crystal & case & method & remark & log10 of the reactive sticking probability at 300 °C, assuming no blocking by the layer \\
\hline
the reaction MoBr4* → MoBr3* + Br* on Mo(110) precovered with 8.0 N per nm² & 1.12 nm² cell & harmonic transition-state theory on optB88-vdW//rev-vdW-DF2 & the same calculation in rev-vdW-DF2 missed its lab check on clean surfaces' barriers; the saddle has no imaginary mode on a rigid slab; the layer rearranges into a higher form than its reference, and a lower one may exist & 0.0 \\
reaction Cu(hfac)(vtms)* → Cu(CF3C(O)CC(CF3)O)(vtms)* + H* on Al-terminated θ-CuAl2(001) precovered with 5.5 CH3 per nm² & 1.83 nm² cell, hfac: hexafluoroacetylacetonate, vtms: vinyltrimethylsilane, SiC5H12 & harmonic transition-state theory on r²SCAN+rVV10//rev-vdW-DF2 & the same calculation in rev-vdW-DF2 missed its lab check on clean surfaces' barriers; the surface itself rearranges; the layer rearranges into a higher form than its reference, and a lower one may exist; may be too fast, as any rise to the separated fragments isn't counted & -0.7 \\
the reaction RuO3* → RuO2* + O* on Ru(0001) precovered with 5.9 I per nm² & 1.02 nm² cell & harmonic transition-state theory on rev-vdW-DF2 & this method missed its lab check on clean surfaces' barriers; the saddle has no imaginary mode on a rigid slab; any barrier to entering the layer is left out & 0.0 \\
the reaction CO2* → CO* + O* on Rh(211) precovered with 15.0 O per nm² & 1.07 nm² cell & harmonic transition-state theory on RPBE//rev-vdW-DF2 & the barrier may be too high, as the path starts above the reactants' lowest state; the layer rearranges into a higher form than its reference, and a lower one may exist; the search may have missed a lower arrangement of the layer & -32.4 \\
the reaction (CH3)3CNH2* → CH3C(CH2)(CH3)NH2* + H* on Ir(111) precovered with 11.6 F per nm² & 1.03 nm² cell & harmonic transition-state theory on r²SCAN+rVV10//rev-vdW-DF2 & the same calculation in rev-vdW-DF2 missed its lab check on clean surfaces' barriers; any barrier to entering the layer is left out; may be too fast, as any rise to the separated fragments isn't counted & 0.0 \\